At the r²SCAN ΔSCF on r²SCAN+rVV10 geometries level, an N atom (in C11H24N3Zr, which has no bond to the surface; bonded to 2 C and Zr; one of 2 alike) of reacted ZrCp(NMe2)3 (turned into C11H24N3Zr (with H from the slab, with no bond to the surface)) on ruthenium (0001) bearing a complete H adlayer in the fcc positions (0.99 nm⁻² coverage) (remark: not checked against measurements; other products may be lower) shows an initial-state part of the N 1s shift (relative to N bonded to 2 C and Zr in gaseous ZrCp(NMe2)3, after adding the adsorbate-free surface's work function) of 2.91 eV.
At the r²SCAN ΔSCF on r²SCAN+rVV10 geometries level, a surface N atom (bonded to 2 Si, and to C of the adsorbate; 0.4 Å below the adsorbate-free surface's top heavy atom) beside intact adsorbed CO on clean (0001) surface of β-Si₃N₄ (0.67 nm⁻² coverage) (remark: its lab check passed, but had no case like this; the surface is metastable, as it has a lower form) shows an initial-state N 1s chemical shift referenced to the substrate signal of 1.47 eV.